orthorhombic Rh₆SiAsP (Imm2, no. 44) was studied in r2SCAN, where its formation enthalpy equals -0.71 eV/atom.
Within HSE06, LiTm2AsS2 (P63/mmc) is found to have a V/N of 21.2 Å^3/atom.
monoclinic InTiSBr₅ (P2₁, no. 4) was studied in r2SCAN+rVV10, where its net spin moment equals 0.00 μB/atom.
tetragonal AcGaSi (I4₁md, no. 109) was studied in r2SCAN, where its formation enthalpy equals -0.71 eV/atom.
the orthorhombic YIr(010) surface (Cmcm, no. 63) was studied in r2SCAN+rVV10, where its WF equals 3.37 eV.
Within r2SCAN, hexagonal Mo₅N₆ (P6₃/mcm, no. 193) is found to have a formation enthalpy of -0.47 eV/atom.
the hexagonal SrAlSi(101̄0) surface (P6̄m2, no. 187) was studied in r2SCAN+rVV10, where its E_surf equals 1.10 J/m2.
tetragonal LiTa₂Al₃ (P4/mmm, no. 123) was studied in a learned potential, on a structure that the potential relaxed and DFT didn't, where its MLIP-relaxed volume (no DFT relaxation) equals 16.42 Å^3/atom, its energy of formation ΔEf from a machine-learned interatomic potential at the geometry optimized with that potential rather than DFT equals -0.192 eV/atom and its MLIP energy above competing phases (MLIP-relaxed structure, no DFT relaxation) equals 87 meV per atom.
the Ir overlayer on Re/Ru(0001) held at 100 Pa and 150 °C was studied in VASP (RPBE) (remark: counted from water less hydrogen), where its ΔE(O*) equals 1.52 eV.
CH3OBCl2 at T = 100 °C was studied in PySCF (B3LYP, small basis), where its saddle-point energy on oxide equals 0.49 eV, its ΔEr on the oxide surface equals -0.44 eV and its log10 of the oxide selectivity equals -4.50.
a 3C-AlN voltage-blocking layer 20 µm thick with a dopant concentration of 5·10¹⁵ cm⁻³ was studied in Quantum ESPRESSO (PBE), where its voltage at breakdown equals 3610 V, its log10(J_tunnel) at VBR equals -14.2 A/cm², its field at which the electron impact ionization coefficient reaches 10⁴ cm⁻¹ equals 23.6 MV/cm and its hole impact ionization threshold energy equals 3.92 eV.
the rhombohedral Zn₃SbI₃(112̄0) surface (R3m, no. 160) was studied in HSE06, with the vacuum from r2SCAN+rVV10, where its ionisation energy calculated with HSE06 equals 5.31 eV and its HSE06 electron affinity equals 3.28 eV.
tetragonal SmNi₂Sn₂ (P4/nmm, no. 129) was studied in r2SCAN, where its V/N equals 19.5 Å^3/atom.
Within r2SCAN-D4, copper bound at the aluminum site in silica of OFF topology with 3 Ge is found to have a CO binding energy (BE) of 152 kJ/mol, a N₂ binding energy (BE) of 71.8 kJ/mol, a CO₂ binding energy (BE) of 45.5 kJ/mol and a Df of 5.9 Å.
Within PBEsol, Pt on 2-plane MgS on InP(110) is found to have a log10 of the gap-state density at midgap of 13.22 per eV and cm², an interfacial work of separation of 1.32 J/m2 and a pinning parameter S of 0.48.
Within r2SCAN, orthorhombic LaThAl₃ (Cmcm, no. 63) is found to have a mass per unit volume of 5.78 g/cm³, an energy relative to the most stable decomposition products of 28 meV per atom, a cohesion energy of 4.59 eV/atom and a DOS at the Fermi level of 0.51 per eV per atom.